Simulation summary

| compound | space group | theory | result |
|---|---|---|---|
| Ag2 Ca1 F8 Sn1 | P2/m | r2SCAN meta-GGA | bulk modulus 35 GPa |
| Bi3 Ge1 Pd12 | P4/mmm | r2SCAN meta-GGA | permittivity at 633 nm (ε1) -5.8; permittivity at 633 nm (ε2) 39 |